Calculated properties

NiAg₇₁Al₈ (Pm) by DFT (r2SCAN) -> magnetic moment 0.00 μB per atom
BeSnF₄ (Pnma) by r²SCAN+rVV10 -> magnetic moment 0.00 μB per atom
Co₂Ni₂Pt₅ (P4/mmm) by DFT (r2SCAN) -> magnetic moment 0.89 μB per atom
Y₂MnIr₂ (Immm) by DFT (r2SCAN) -> magnetic moment 0.00 μB per atom